Calculated properties

Within r2SCAN, Fe7Pt4Ga in Pmmm, no. 47 is found to have a largest atomic moment of 3.19 μB, a magnetisation of 1.59 T, a size of the spin polarisation at Fermi level of 64 % and a lead of parallel spins over the best other order of 7 meV per magnetic atom.